Task: estimate the r2SCAN meta-GGA result for Mn<sub>12</sub>N<sub>5</sub> (P-31m) (remark: metallic, and in good metals electrons carry most of the heat).
Answer: bulk over shear modulus 1.22, longitudinal sound speed 5.70 km/s, transverse sound speed 3.57 km/s, mean sound speed 3.93 km/s, Debye temperature 518 K and minimum lattice thermal conductivity 1.4 W/(m K)

Q: What does r2SCAN meta-GGA give for BOYS (Sr<sub>3</sub>Y(BO<sub>3</sub>)<sub>3</sub>) (R-3)?
A: The bulk over shear modulus is 1.47, the longitudinal sound speed is 5.18 km/s, the transverse sound speed is 3.09 km/s, the mean sound speed is 3.42 km/s, the Debye temperature is 433 K and the minimum lattice thermal conductivity is 1.1 W/(m K).

Q: What does r2SCAN meta-GGA give for Y<sub>2</sub>AgIn<sub>8</sub> (P4/mmm) (remark: metallic, and in good metals electrons carry most of the heat)?
A: The bulk over shear modulus is 2.58, the longitudinal sound speed is 3.50 km/s, the transverse sound speed is 1.77 km/s, the mean sound speed is 1.98 km/s, the Debye temperature is 203 K and the minimum lattice thermal conductivity is 0.46 W/(m K).

Q: What does r2SCAN meta-GGA give for RhPdZnIn (Pmmm) (remark: metallic, and in good metals electrons carry most of the heat)?
A: The bulk over shear modulus is 2.52, the longitudinal sound speed is 4.86 km/s, the transverse sound speed is 2.48 km/s, the mean sound speed is 2.77 km/s, the Debye temperature is 333 K and the minimum lattice thermal conductivity is 0.89 W/(m K).

Q: What does r2SCAN meta-GGA give for Ca<sub>2</sub>Pt<sub>7</sub>Ga<sub>12</sub> (P-6) (remark: metallic, and in good metals electrons carry most of the heat)?
A: The bulk over shear modulus is 2.94, the longitudinal sound speed is 4.11 km/s, the transverse sound speed is 1.99 km/s, the mean sound speed is 2.23 km/s, the Debye temperature is 258 K and the minimum lattice thermal conductivity is 0.68 W/(m K).

Q: What does r2SCAN meta-GGA give for Ba<sub>5</sub>HfN<sub>4</sub>F<sub>2</sub> (Amm2)?
A: The bulk over shear modulus is 2.83, the longitudinal sound speed is 3.81 km/s, the transverse sound speed is 1.86 km/s, the mean sound speed is 2.09 km/s, the Debye temperature is 222 K and the minimum lattice thermal conductivity is 0.53 W/(m K).

Task: estimate the r2SCAN meta-GGA result for Mg<sub>6</sub>AgAl (I4/mmm) (remark: metallic, and in good metals electrons carry most of the heat).
Answer: bulk over shear modulus 2.48, longitudinal sound speed 5.07 km/s, transverse sound speed 2.59 km/s, mean sound speed 2.91 km/s, Debye temperature 316 K and minimum lattice thermal conductivity 0.76 W/(m K)

Task: estimate the r²SCAN+rVV10 result for C<sub>12</sub>H<sub>10</sub>Cl<sub>2</sub>Cu<sub>2</sub>N<sub>2</sub> (P2<sub>1</sub>/c).
Answer: bulk over shear modulus 3.20, longitudinal sound speed 3.49 km/s, transverse sound speed 1.64 km/s, mean sound speed 1.84 km/s, Debye temperature 252 K and minimum lattice thermal conductivity 0.79 W/(m K)

Q: What does r2SCAN meta-GGA give for Eu2W3O12 (C2/c)?
A: The bulk over shear modulus is 2.08, the longitudinal sound speed is 3.99 km/s, the transverse sound speed is 2.16 km/s, the mean sound speed is 2.41 km/s, the Debye temperature is 298 K and the minimum lattice thermal conductivity is 0.80 W/(m K).

Q: What does r2SCAN meta-GGA give for ordered Mg<sub>0.8</sub>Cd<sub>0.2</sub>S (P3m1)?
A: The bulk over shear modulus is 3.00, the longitudinal sound speed is 5.71 km/s, the transverse sound speed is 2.74 km/s, the mean sound speed is 3.08 km/s, the Debye temperature is 322 K and the minimum lattice thermal conductivity is 0.77 W/(m K).

Q: What does r2SCAN meta-GGA give for Ba<sub>2</sub>Mg<sub>6</sub>Ge<sub>3</sub> (P-62m) (remark: metallic, and in good metals electrons carry most of the heat)?
A: The bulk over shear modulus is 1.33, the longitudinal sound speed is 4.77 km/s, the transverse sound speed is 2.92 km/s, the mean sound speed is 3.22 km/s, the Debye temperature is 322 K and the minimum lattice thermal conductivity is 0.67 W/(m K).

Q: What does r²SCAN+rVV10 give for Ba<sub>2</sub>TiSeS<sub>3</sub> (Immm)?
A: The bulk over shear modulus is 2.03, the longitudinal sound speed is 4.75 km/s, the transverse sound speed is 2.59 km/s, the mean sound speed is 2.89 km/s, the Debye temperature is 289 K and the minimum lattice thermal conductivity is 0.62 W/(m K).

Task: estimate the r²SCAN+U+rVV10 result for In<sub>2</sub>Cr<sub>3</sub>F<sub>8</sub> (P-1).
Answer: bulk over shear modulus 1.79, longitudinal sound speed 2.68 km/s, transverse sound speed 1.51 km/s, mean sound speed 1.68 km/s, Debye temperature 196 K and minimum lattice thermal conductivity 0.48 W/(m K)

Q: What does r2SCAN meta-GGA give for Y<sub>2</sub>Rh<sub>2</sub>Al (C2/c) (remark: metallic, and in good metals electrons carry most of the heat)?
A: The bulk over shear modulus is 3.31, the longitudinal sound speed is 4.73 km/s, the transverse sound speed is 2.20 km/s, the mean sound speed is 2.47 km/s, the Debye temperature is 270 K and the minimum lattice thermal conductivity is 0.68 W/(m K).

Task: estimate the r2SCAN meta-GGA result for Ba<sub>2</sub>Ru<sub>3</sub>B<sub>5</sub> (C2) (remark: metallic, and in good metals electrons carry most of the heat).
Answer: bulk over shear modulus 2.25, longitudinal sound speed 5.77 km/s, transverse sound speed 3.05 km/s, mean sound speed 3.40 km/s, Debye temperature 409 K and minimum lattice thermal conductivity 1.1 W/(m K)

Task: estimate the r2SCAN meta-GGA result for FeAl<sub>12</sub> (Im-3) (remark: metallic, and in good metals electrons carry most of the heat).
Answer: bulk over shear modulus 1.31, longitudinal sound speed 7.65 km/s, transverse sound speed 4.70 km/s, mean sound speed 5.19 km/s, Debye temperature 616 K and minimum lattice thermal conductivity 1.5 W/(m K)

Task: estimate the r²SCAN+rVV10 result for C12H10Br2CdN4S2 (C2/c).
Answer: bulk over shear modulus 2.71, longitudinal sound speed 3.65 km/s, transverse sound speed 1.82 km/s, mean sound speed 2.04 km/s, Debye temperature 263 K and minimum lattice thermal conductivity 0.76 W/(m K)

Q: What does r2SCAN meta-GGA give for EuRuB<sub>4</sub> (Pbam) (remark: metallic, and in good metals electrons carry most of the heat)?
A: The bulk over shear modulus is 1.15, the longitudinal sound speed is 7.53 km/s, the transverse sound speed is 4.78 km/s, the mean sound speed is 5.25 km/s, the Debye temperature is 715 K and the minimum lattice thermal conductivity is 2.0 W/(m K).

Q: What does r2SCAN meta-GGA give for Ca<sub>7</sub>Sb<sub>3</sub>O<sub>2</sub> (I4/mmm) (remark: metallic, and in good metals electrons carry most of the heat)?
A: The bulk over shear modulus is 1.68, the longitudinal sound speed is 5.00 km/s, the transverse sound speed is 2.88 km/s, the mean sound speed is 3.20 km/s, the Debye temperature is 329 K and the minimum lattice thermal conductivity is 0.72 W/(m K).

Q: What does r2SCAN meta-GGA give for Pd<sub>5</sub>Cu (Cmmm) (remark: metallic, and in good metals electrons carry most of the heat)?
A: The bulk over shear modulus is 3.32, the longitudinal sound speed is 4.65 km/s, the transverse sound speed is 2.16 km/s, the mean sound speed is 2.43 km/s, the Debye temperature is 297 K and the minimum lattice thermal conductivity is 0.84 W/(m K).

Task: estimate the r2SCAN meta-GGA result for Sc3Ni8Rh (R3m) (remark: metallic, and in good metals electrons carry most of the heat).
Answer: bulk over shear modulus 2.09, longitudinal sound speed 6.02 km/s, transverse sound speed 3.25 km/s, mean sound speed 3.63 km/s, Debye temperature 460 K and minimum lattice thermal conductivity 1.3 W/(m K)

Q: What does r2SCAN meta-GGA give for V<sub>2</sub>CrGa (Ama2) (remark: metallic, and in good metals electrons carry most of the heat)?
A: The bulk over shear modulus is 1.37, the longitudinal sound speed is 5.85 km/s, the transverse sound speed is 3.55 km/s, the mean sound speed is 3.93 km/s, the Debye temperature is 486 K and the minimum lattice thermal conductivity is 1.2 W/(m K).

Q: What does r²SCAN+rVV10 give for CaSnS<sub>2</sub>F (P4/nmm) (remark: metallic, and in good metals electrons carry most of the heat)?
A: The bulk over shear modulus is 1.96, the longitudinal sound speed is 4.86 km/s, the transverse sound speed is 2.68 km/s, the mean sound speed is 2.99 km/s, the Debye temperature is 328 K and the minimum lattice thermal conductivity is 0.78 W/(m K).

Q: What does r2SCAN meta-GGA give for Hf<sub>2</sub>Pt<sub>2</sub>InSb (I-42d)?
A: The bulk over shear modulus is 2.18, the longitudinal sound speed is 4.33 km/s, the transverse sound speed is 2.31 km/s, the mean sound speed is 2.58 km/s, the Debye temperature is 277 K and the minimum lattice thermal conductivity is 0.65 W/(m K).

Q: What does r2SCAN meta-GGA give for HfRh<sub>6</sub>Sb (P4/mmm) (remark: metallic, and in good metals electrons carry most of the heat)?
A: The bulk over shear modulus is 2.10, the longitudinal sound speed is 5.48 km/s, the transverse sound speed is 2.96 km/s, the mean sound speed is 3.30 km/s, the Debye temperature is 398 K and the minimum lattice thermal conductivity is 1.0 W/(m K).

Task: estimate the r2SCAN meta-GGA result for Ca<sub>2</sub>MgPt<sub>3</sub>Ge<sub>4</sub> (P-4m2) (remark: metallic, and in good metals electrons carry most of the heat).
Answer: bulk over shear modulus 3.45, longitudinal sound speed 4.07 km/s, transverse sound speed 1.86 km/s, mean sound speed 2.10 km/s, Debye temperature 233 K and minimum lattice thermal conductivity 0.60 W/(m K)

Task: estimate the r2SCAN meta-GGA result for TaPd<sub>9</sub>Ga<sub>2</sub> (P4/mmm) (remark: metallic, and in good metals electrons carry most of the heat).
Answer: bulk over shear modulus 2.73, longitudinal sound speed 4.81 km/s, transverse sound speed 2.39 km/s, mean sound speed 2.68 km/s, Debye temperature 325 K and minimum lattice thermal conductivity 0.88 W/(m K)

Task: estimate the r2SCAN meta-GGA result for Ca<sub>2</sub>AgZn<sub>4</sub>Si<sub>3</sub> (P-4m2) (remark: metallic, and in good metals electrons carry most of the heat).
Answer: bulk over shear modulus 1.83, longitudinal sound speed 5.21 km/s, transverse sound speed 2.93 km/s, mean sound speed 3.26 km/s, Debye temperature 370 K and minimum lattice thermal conductivity 0.89 W/(m K)

Q: What does r²SCAN+U give for CaGe2VO7 (C2)?
A: The bulk over shear modulus is 2.46, the longitudinal sound speed is 7.03 km/s, the transverse sound speed is 3.61 km/s, the mean sound speed is 4.04 km/s, the Debye temperature is 523 K and the minimum lattice thermal conductivity is 1.5 W/(m K).

Task: estimate the r2SCAN meta-GGA result for brannerite-type ZnV2O6 (C2/m).
Answer: bulk over shear modulus 1.62, longitudinal sound speed 5.02 km/s, transverse sound speed 2.92 km/s, mean sound speed 3.24 km/s, Debye temperature 432 K and minimum lattice thermal conductivity 1.2 W/(m K)

Task: estimate the r2SCAN meta-GGA result for La<sub>3</sub>Pd<sub>7</sub>Ag<sub>2</sub> (R-3m) (remark: metallic, and in good metals electrons carry most of the heat).
Answer: bulk over shear modulus 3.93, longitudinal sound speed 3.99 km/s, transverse sound speed 1.74 km/s, mean sound speed 1.96 km/s, Debye temperature 217 K and minimum lattice thermal conductivity 0.57 W/(m K)

Task: estimate the r2SCAN meta-GGA result for Sr<sub>4</sub>Cu<sub>3</sub>Au (Pmm2) (remark: metallic, and in good metals electrons carry most of the heat).
Answer: bulk over shear modulus 1.91, longitudinal sound speed 3.20 km/s, transverse sound speed 1.78 km/s, mean sound speed 1.98 km/s, Debye temperature 193 K and minimum lattice thermal conductivity 0.40 W/(m K)